Computed values

HfZrPdS₆ [P1] (-2% isotropic strain within the (010) plane) was studied in HLE16 (remark: doubtful), where its hole mass (harmonic mean over directions) equals 1.310 m_e.
wolframite-type InVO4 [P2/c] (+2% biaxial strain in the (100) plane) was studied in r²SCAN, where its hole mass (harmonic mean over directions) equals 1.224 m_e, its energy relative to the unstrained cell equals 6.527 meV/atom and its mean in-plane stress, positive in tension equals 4.961 GPa.
Ca₃SnHf₂O₉ [P4/mmm] (P = 1.5 GPa) was studied in TPSS, where its hole mass (harmonic mean over directions) equals 1.333 m_e.
Within AM05, KHI₂ [R-3m] is found to have a hole mass (harmonic mean over directions) of 1.147 m_e, a shear modulus (Hill average) of 1.30 GPa, a Young's modulus (Hill average) of 3.66 GPa, an elastic constant C11 of 7.14 GPa and an elastic constant C12 of 4.74 GPa.
Ca₂CdO₃ [P-3m1] (lattice parameters set to Ca₂MgO₃ values) was studied in LDA, where its hole mass (harmonic mean over directions) equals 0.753 m_e.
C2P2Te3 [Pnma] was studied in r²SCAN, where its hole mass (harmonic mean over directions) equals 1.199 m_e.
In₆S₇ [P2₁/m] (-1.5% isotropic strain within the (001) plane) was studied in PBEsol (remark: doubtful: the gap is so narrow that the bands may be inverted), where its hole mass (harmonic mean over directions) equals 0.415 m_e.
C₇H₇IN₂S [P-1] (P = 2 GPa) was studied in r2SCAN+D3(BJ), where its hole mass (harmonic mean over directions) equals 1.968 m_e.
Within AM05, Ba2SnWS6 [Pmn21] is found to have a hole mass (harmonic mean over directions) of 0.940 m_e.
Within MS0, zircon-type YbAsO₄ (+1.5% axial strain in the [001] direction) (remark: doubtful) is found to have a hole mass (harmonic mean over directions) of 2.811 m_e.
Within MVS, cubic double perovskite Ba₂BiTaO₆ (P = 2.5 GPa) is found to have a hole mass (harmonic mean over directions) of 0.350 m_e.
BaBi₂ZrO₆ [R3] was studied in r²SCAN (remark: doubtful), where its hole mass (harmonic mean over directions) equals 2.169 m_e.
MgGeAs2 [I-42d] (at 0.5 GPa) was studied in WC, where its hole mass (harmonic mean over directions) equals 0.118 m_e.
α-KrF₂ [I4/mmm] was studied in rev-vdW-DF2 (remark: doubtful), where its hole mass (harmonic mean over directions) equals 3.393 m_e.
Rb₂GeClBr₅ [I4mm] was studied in PBEsol (remark: doubtful), where its hole mass (harmonic mean over directions) equals 1.018 m_e.
Zn2Si2P3Sb [C2] (on the lattice of Zn2Si2P3As) was studied in PBEsol+D3, where its hole mass (harmonic mean over directions) equals 0.226 m_e.
Mg₄SiGe₃N₈ [P-4] was studied in r²SCAN (remark: doubtful), where its hole mass (harmonic mean over directions) equals 0.650 m_e.
C13H17F2N5O2Pt [P-1] was studied in r2SCAN+D3(BJ), where its hole mass (harmonic mean over directions) equals 0.924 m_e, its shear modulus (Hill average) equals 5.21 GPa, its Young's modulus (Hill average) equals 13.76 GPa and its Poisson's ratio (Hill average) equals 0.321.
Within PBEsol, HfGeSi₄N₈ [Pm] is found to have a hole mass (harmonic mean over directions) of 1.267 m_e.
SiO₂ [I-42d] (P = 6 GPa) was studied in HSE06 (remark: doubtful), where its hole mass (harmonic mean over directions) equals 4.845 m_e.
C₈H₈OS₂ [P-1] (+1% isotropic strain within the (001) plane) was studied in r2SCAN+D3(BJ)-ATM, where its hole mass (harmonic mean over directions) equals 4.417 m_e, its energy relative to the unstrained cell equals 0.113 meV/atom and its mean in-plane stress, positive in tension equals 0.246 GPa.
SiC [P3m1] was studied in PBEsol, where its hole mass (harmonic mean over directions) equals 0.567 m_e. Experiment gives SiC (phase not stated) a hole mass of 1 m_e.
Within GLLB-SC, an atomically thin sheet of Sn₄Se₃Te is found to have a hole mass (harmonic mean over directions) of 0.207 m_e.
Ag₃LaGa₂O₆ [C2/m] was studied in r²SCAN (remark: doubtful), where its hole mass (harmonic mean over directions) equals 1.486 m_e.
Within r²SCAN, Cs₄RbAuO₂Te [P4/mmm] (lattice parameters set to Cs₄RbAuO₂Se values) (remark: doubtful) is found to have a hole mass (harmonic mean over directions) of 1.745 m_e.
Within r2SCAN+rVV10, Sb₄SSe₃Te₂ [R3m] is found to have a hole mass (harmonic mean over directions) of 1.540 m_e.
SrSn₃Ti₄O₁₂ [Amm2] was studied in r²SCAN (remark: doubtful), where its hole mass (harmonic mean over directions) equals 0.874 m_e.
BeZnSiGeAs4 [C2] (C2 order) was studied in PBEsol, where its hole mass (harmonic mean over directions) equals 0.180 m_e and its energy relative to the I-4 order equals -2.625 meV/atom.
Within r²SCAN, Rb₂InGaAs₂O [Cm] (P = 2 GPa) (remark: doubtful) is found to have a hole mass (harmonic mean over directions) of 0.428 m_e.
Within SG4, ilmenite-type ZnSiO₃ [R-3] (+1% isotropic strain within the (10-10) plane) (remark: doubtful) is found to have a hole mass (harmonic mean over directions) of 1.917 m_e.
Within PBEsol, CsRbNa₂Cd₂O₄ [C2] (+2.4% isotropic strain within the (001) plane) is found to have a hole mass (harmonic mean over directions) of 1.187 m_e, an energy relative to the unstrained cell of 4.556 meV/atom and a mean in-plane stress, positive in tension of 1.709 GPa.
SnSiGeO₆ [P1] (+2.4% isotropic strain within the (010) plane) was studied in WC (remark: doubtful), where its hole mass (harmonic mean over directions) equals 4.526 m_e.